Simulation summary

## reaction Al(CH3CH(CH2)CH3)3* → Al(CH3CH(CH2)CH3)2* + CH3CH(CH2)CH3* on Al-terminated RuAl(100) precovered with 1.9 (EtCp) per nm², surface cell area 1.61 nm²
harmonic transition-state theory on rev-vdW-DF2 results
remark: this method missed its lab check on clean surfaces' barriers; counts from the reactant's rearranged layer; the top may be too high, as its layer is in a higher form than the reactant's; the search may have missed a lower arrangement of the layer; any barrier to entering the layer is left out; may be too fast, as any rise to the separated fragments isn't counted
log10 of the reaction probability per collision from the gas (300 °C, if the layer doesn't block it): -6.2

## adsorbed RuCl₂(CO)₃ on Ru(0001) with preadsorbed CO at 7.9 per nm², surface cell area 1.02 nm²
rev-vdW-DF2 results
longest Ru-Cl bond length within the adsorbate: 2.66 Å

## diamond cubic Si in Fd-3m, Al on Si's site next to B on Si's site, net spin 1 μB at charge -1 and 0 μB at charge -2
HSE06 + one-dimensional multiphonon theory results
remark: the pair isn't bound at some charges; other routes probably dominate; such values missed their lab check badly, and real capture can be far faster
direct multiphonon capture cross-section at 300 K (electron capture at charge -1): 1e-20 cm²
direct multiphonon capture cross-section at 150 K (electron capture at charge -1): 2.9e-22 cm²
direct multiphonon capture cross-section at 450 K (electron capture at charge -1): 1e-19 cm²
direct multiphonon capture coefficient at 300 K (electron capture at charge -1): 2.1e-13 cm³/s
activation energy of the capture cross-section near 300 K (electron capture at charge -1): 0.15 eV

## interstitial H in amorphous In-Sn oxide (In:Sn = 5:1), Fermi level at the conduction band minimum, against ½H2
r2SCAN results
remark: a learned potential made the glass; the activation energy is too high, to judge by measurements on In-Ga-Zn oxides
standard deviation over samples of the lowest formation energy plus long-range migration barrier (charge +1): 0.09 eV

## clean, distorted cubic TaN(100) surface, C atom (bonded to 3 H and N; C-N 1.45 Å) of intact adsorbed Sn(NMe2)4, surface concentration Γ = 0.65 nm⁻²
r²SCAN on r²SCAN+rVV10 geometries results
remark: the thin slab distorts; the surface is metastable, as it has a lower form; at best metastable, as a reacted form is lower; the hole is probably overscreened in this small cell; a charge-transfer final state, so the main line may lie higher
Bader charge of C (with the core hole, counting its charge): -0.80 e
adsorbate's gain of Bader electrons with the core hole (which overstates the charge transfer): 0.75

## P-4m2 phase of GaAlAs₂ in which beryllium substitutes for 12.5% of the aluminum atoms (1.4×10²¹ dopants per cm³), ordered-alloy model without spin-orbit coupling, periodic arrangement of neutral dopant atoms, undoped bulk r2SCAN cell dimensions
TASK on r²SCAN geometries results
remark: not checked against measurements
number of free holes per dopant: 1

## (0001) surface of β-Si₃N₄ terminated by OH (6.0 nm⁻²) and NH (6.0 nm⁻²), etch step (*N)2SiF2 + HF(g) + NH3(g) → (*N)SiF3 + *NH + NH3(g) (HF breaking the Si-N back bond, with NH3 as the proton's relay; once the site has reacted with 1 HF; the site also has a dative bond to *NH2), 1.50 nm² surface cell
transition-state theory on HSE06-D3(BJ)//r²SCAN+rVV10 results
remark: r2SCAN+rVV10 missed its lab check on barriers; a higher saddle may lie on the way; a lower path may exist; a proton is already shared or passed in the adsorbed state; the saddle covers only a later part of the step; the surface is metastable, as it has a lower form
log10 of the rate constant of crossing the barrier in s⁻¹ (from the adsorbed state, 25 °C): -17.8

## polar o-phase HfO₂ (Pca2_1) doped with Sr on 3.12% of cation sites, with 1.56% of the O sites vacant for charge compensation and a further 3.12% vacant uncompensated, fully relaxed, one Hf₃₁SrO₆₁ SQS, uniform switching through the tetragonal P4_2/nmc structure
r2SCAN results
remark: not checked against measurements
energy of the reversed state relative to the start, with the dopants left in place: 40.5 meV per formula unit
spontaneous polarization (half the charge switched along c): 46.7 μC/cm²

## 5-atom Nb cluster on the bare GaN(101̄0) surface, lowest-energy structure found, unreacted with the surface
rev-vdW-DF2 results
remark: the same calculation in r2SCAN+rVV10 missed its lab check; a larger cell may hold a lower, longer shape; the program warned about an electronic state
binding energy per atom against free atoms (positive if bound): 5.91 eV

## alpha-quartz GeO₂ in No. 152, F–F complex (F_{O}–F_{O}), charge +1, spin 1/2, about C1 symmetry, nucleus: F with 1 Ge at 1.79 Å, part of the defect, 2.18 Å from the atom with the most spin
PBEsol on HSE06 geometries results
remark: this charge is never the stable one; in a test radical the isotropic part was over 25% off the all-electron value
isotropic ¹⁹F hyperfine coupling a: 667 MHz
axial ¹⁹F hyperfine coupling b (A∥ = a + 2b): 152 MHz

## OH-terminated amorphous InGaZnO₄ (6.9 OH nm⁻²), band of the antisymmetric C-H stretch of CH3 bonded to C (mixed with the antisymmetric C-H stretch of CH2 bonded to C and Zn; 3 modes per cell) at the reacting site after the step O-H* + ZnEt2 → O-ZnEt* + C2H6, cell area 1.2 nm²
PBEsol results
remark: not checked against measurements; one small patch, and a learned potential made the glass; the product may have lower forms; rough, from few k-points
infrared intensity (per cell, summed over both in-plane directions): 28 km/mol

## α-quartz SiO₂ in No. 154, Na–Al complex (Naᵢ–Al_{Si}), charge -1, spin 1/2, about C1 symmetry, nucleus: O with 2 Si at 1.60 to 1.61 Å, 3.83 Å from the atom with the most spin
HSE06 results
remark: this charge is never the stable one
principal ¹⁷O hyperfine value (smallest in size): -11.5 MHz
principal ¹⁷O hyperfine value (middle in size): -11.6 MHz
principal ¹⁷O hyperfine value (largest in size): -14.3 MHz
core-polarization part of the isotropic ¹⁷O hyperfine coupling: 0.35 MHz

## La₂O₃(0001) (hexagonal), starting from the bare surface, with 5.8 O per square nanometre exchanged for 2 Cl apiece, 1.20 nm² surface cell
r²SCAN+rVV10 results
remark: a rebuilt layer, which a real surface needn't reach; from a provisional projection
mean Cl-La ICOHP (added Cl bonded to 4 La, with at least one of those over 0.6 Å above it): -1.74 eV
mean Cl-La bond order ICOBI (added Cl bonded to 4 La, with at least one of those over 0.6 Å above it): 0.26

## m-HfO₂, vacancy–vacancy complex (V_{O}–V_{Hf}), O sublattice position coordinated by 3 Hf atoms, mean separation 2.08 Å, total spin magnetization 0 μB (charge state -2), 1 μB (charge state -3), metastable state of the -2 defect
r2SCAN results
remark: such energies were too low in their lab check
vertical photoionization energy (electron release from charge -3): 1.59 eV

## single oxygen vacancy with an added NH unit near the amorphous HfO₂/amorphous In₂O₃ heterointerface, 0.0 Å into the a-HfO₂ from interface 1
r2SCAN results
remark: one site in one model; a lower state of another sort isn't counted; a lower structure may be missing; the passivant doesn't stay bonded at the defect; the defect moves or rebonds away from this site; its depth differs with its charge; not checked against measurements
binding energy (positive if bound) relative to a free NH radical (Fermi level at the VBM of amorphous In2O3): 4.97 eV
binding energy (positive if bound) relative to a free NH radical (Fermi level at mid-gap of amorphous In2O3): 3.28 eV

## elementary step (CH₃)₂NNH₂* → N(CH₃)₂* + NH₂* on Mo(110) at an Cl precoverage of 8.0 nm⁻², surface cell area 1.12 nm²
harmonic transition-state theory on RPBE//rev-vdW-DF2 results
remark: the layer rearranges into a higher form than its reference, and a lower one may exist; the barrier may be too high, as the path starts above the reactants' lowest state; may be too fast, as any rise to the separated fragments isn't counted; the reactant is unbound in this method, so this means little
log10 of the forward rate constant in s⁻¹ (200 °C): -2.4
log10 of the forward rate constant in s⁻¹ (300 °C): 0.2
log10 of the forward rate constant in s⁻¹ (400 °C): 2.0

## bare Ir(111), band of the umbrella of CH3 bonded to O (one mode per cell) at the reacting site before the step OMe* + H* → MeOH (earlier: MeOH dissociates at a bond to H), 1.0 nm² cell
PBEsol results
remark: not checked against measurements
infrared intensity (per cell, field normal to the surface): 0.2 km/mol

## amorphous oxide with a metal composition of In:Ga:Zn = 2:1:2, O atom (neighbours Zn at 1.97 Å (which has 4 O), In at 2.05 Å (4 O), In at 2.17 Å (6 O), Zn at 2.44 Å (5 O); 2.22 Å from the defect) at an O vacancy (charge +2; the missing O was bonded to 2 In, 1 Ga and 1 Zn; nearest metals Zn at 2.0 Å, Ga at 2.5 Å, In at 2.6 Å, In at 2.7 Å and Ga at 2.8 Å)
LAK with a full core hole on r²SCAN geometries results
remark: such values missed their lab check; a learned potential made the glass
shift of the onset of the O K-edge absorption (relative to the same atom without the defect): -0.37 eV
shift of the centroid of the O K-edge absorption (relative to the same atom without the defect): -0.49 eV

## amorphous NbN with one added Be atom, seeded in the largest open-volume sites and relaxed, site-averaged
r2SCAN results
remark: a learned potential made the glass
magnetic moment of Be (at the easiest hop's saddle): 0 μB
distance from Be to its nearest atom (at the easiest hop's saddle): 1.62 Å

## aqueous cleavage of the Si-O bond of SiF-O at a corner of the cube Si8O12, whose other corners bear H (a cluster model of SiO2) by water, 3 additional explicit water molecules, pure water, associative pathway, not the lowest one found
ωB97M-V/SMD//B3LYP-D4 results
remark: this method missed its lab check
Gibbs energy barrier at 25 °C (largest rise from the reactants or any minimum reached first): 65.9 kJ/mol

## beta-Ga2O3 in C2/m, N on O's site next to a vacancy of O, on the O site with 4 Ga neighbours at a mean 2.01 Å and the O site with 3 Ga neighbours at a mean 1.87 Å, net spin 1 μB at charge +2 and 0 μB at charge +1, in a metastable form at charge +1
HSE06 + one-dimensional multiphonon theory results
remark: the host also self-traps holes; the repulsion is overstated; such values missed their lab check badly, and real capture can be far faster
direct multiphonon capture cross-section at 300 K (hole capture at charge +1): 1.2e-23 cm²
direct multiphonon capture cross-section at 450 K (hole capture at charge +1): 2.2e-22 cm²
direct multiphonon capture coefficient at 300 K (hole capture at charge +1): 7.2e-17 cm³/s
activation energy of the capture cross-section near 300 K (hole capture at charge +1): 0.19 eV

## diamond-cubic Ge in No. 227, S–Bi complex (S_{Ge}–Bi_{Ge}), μ_tot(q = 0) = 1 μB, μ_tot(q = -1) = 0 μB
HSE06 results
remark: it has rearranged away from the named sites; one charge is never the lowest (negative U); such energies were too low in their lab check
vertical photoionization energy (electron release from charge -1): 0.44 eV
vertical emission energy if radiative (hole capture at charge -1): 0.35 eV

## amorphous In-Ga-O with In:Ga = 1:1, In atom (neighbours O at 2.02, 2.08, 2.23 and 2.24 Å; H at 1.79 Å; nearest metal Ga at 2.89 Å; 1.79 Å from the defect) at an O vacancy holding two H (charge +2; as one H on metal and a hydroxyl; the missing O was bonded to 3 In and 1 Ga; nearest metals In at 2.0 Å, In at 2.2 Å, Ga at 2.4 Å, In at 2.8 Å and In at 3.8 Å)
r2SCAN results
remark: not checked against measurements; a learned potential made the glass; without the cell's charged background, about 0.2 eV higher per unit of positive charge; with the core hole its sign may differ
initial-state In 1s binding-energy shift (relative to its element's mean in the defect-free film): 0.47 eV
initial-state In 1s binding-energy shift (relative to the same atom without the defect): 0.23 eV

## 5-atom rhenium cluster supported on monolayer HfS₂ in the 1T phase, most favorable stacked or standing-up configuration
r²SCAN+rVV10 results
shortest Re-Re distance within the cluster: 2.38 Å
shortest distance to a surface S atom: 2.22 Å
net Bader charge on the cluster: 1.24 e
net Hirshfeld spin moment on the cluster: 2.6 μB
adhesion energy against the free cluster frozen in this shape (positive if bound): 9.27 eV

## threefold-coordinated Ga with a dangling bond, bonded to two Sb and one O, near the interface of Al₂O₃ on the Ga-terminated GaSb(001) surface, 0.2 Å into the GaSb from interface 1, the upper cation-terminated (001) face of GaSb against Al2O3, total charge 0, reaction: Ga• + H2 → Ga-H + H
r²SCAN+rVV10 results
remark: one path at one site in one model; not checked against measurements
reaction energy from separated reactants to separated products: 1.70 eV

## amorphous Ti₃₅Al₁₅N₅₀ with one added Li atom, seeded in the largest open-volume sites and relaxed, site-averaged
PBEsol on r²SCAN geometries results
remark: the same calculation in r2SCAN missed its lab check; a learned potential made the glass; single hops understate the barrier to diffusion
barrier of the easiest single hop: 1.07 eV
solution energy at the easiest hop's saddle (against bulk Li): 0.30 eV

## amorphous SiO₂ with an orthorhombic Hf₀.₅Zr₀.₅O₂(100) overlayer, Zr atom (bonded to 6 O at 1.99 to 2.79 Å and 1 Cl at 2.50 Å; bonded to the added Cl; 1.5 Å into the orthorhombic Hf0.5Zr0.5O2 from the interface) at an O vacancy with added Cl (charge +1; 0.1 Å into the amorphous SiO2 from the interface) in a stack
HSE06 ΔSCF results
remark: atoms' shifts narrowly missed their lab check; one small model of the interface; the alloy is an ordered stand-in
core-level Zr 3d binding-energy shift (relative to the mean line inside the orthorhombic Hf0.5Zr0.5O2 without the defect): 0.39 eV

## amorphous Ta₂O₅ surface at a coverage of 4.7 OH per nm², C atom (in C5H16NSi, which has no bond to the surface; bonded to 3 H and N; C-N 1.49 Å) of reacted SiMe3(NMe2) (turned into C5H16NSi (with H from the slab, with no bond to the surface)), surface concentration Γ = 0.79 nm⁻²
r²SCAN ΔSCF on r²SCAN+rVV10 geometries results
remark: its lab check passed, but had no case like this; one small patch, and a learned potential made the glass; the surface is metastable, as it has a lower form; other products may be lower
core-level C 1s binding energy (from the vacuum level of the adsorbate-free surface, calibrated to one measured line): 291.04 eV

## gas-phase protonolysis MoO₂I₂ + HN(CH₃)₂ → MoO₂(N(CH₃)₂)I + HI
PBE0-D3(BJ)//ωB97X-D3(BJ) results
remark: the same calculation in ωB97M-V missed its lab check on activation energies
activation enthalpy at 298 K (from separated reactants, singlet path): 18.1 kJ/mol

## substitutional Sb on the S site in freestanding GaS monolayer
r²SCAN+rVV10 + SOC results
remark: such values missed their lab check
transition level above valence band (+1/0): -0.11 eV
transition level below conduction band (+1/0): 2.91 eV
transition level relative to the vacuum level (+1/0): -6.60 eV
transition level above valence band (0/-1): 1.01 eV
transition level below conduction band (0/-1): 1.80 eV
transition level relative to the vacuum level (0/-1): -5.48 eV

## interstitial H in amorphous In-Hf-Zn oxide (In:Hf:Zn = 3:1:2), mean over 3 sites with 2 In around the site
HSE06 results
remark: a learned potential made the glass; not checked against measurements; in r2SCAN it would probably ionise first at some sites
lowest single-hop barrier (charge -1, from H on metal to a hydroxyl): 1.00 eV

## a-In-Ga-O (In:Ga = 1:2) containing an H_i defect, realization no. 8 of the 180-atom cell
DD-PBE0 + transition-state theory with r²SCAN prefactors results
remark: a learned potential made the glass; the activation energy is too high, to judge by measurements
log10 of the diffusivity's Arrhenius prefactor in cm²/s (charge +1, 100 to 400 °C): -0.9